DFT results

cesium tetrafluoroargentate(III) (CsAgF₄) [I4/mcm, #140] by r2SCAN+rVV10 → net spin moment 0.00 μ_B/atom